Calculated properties

r2SCAN+rVV10 run on Mg at the coincidence interface of Rh(111) with two sheets of graphene, most open Rh site, substitutional, solute density 1 per 0.81 nm², matching ratio 13:16 surface cells, θ = 13.9°, graphene strain of -1.6% and -1.6% (remark: not checked against measurements; an idealized interface, with no sites tried inside the graphene) finished: segregation energy from a substitutional site in bulk Rh (negative if bound) = -0.62 eV
r2SCAN run on Nb at the fcc Rh Σ5 (210)[001] symmetric tilt GB, Rh substitutional site, 1.9 Å off the boundary plane, 1 solute/0.81 nm² (remark: this method missed its lab check) finished: segregation energy from a substitutional site in bulk Rh (negative if bound) = -0.10 eV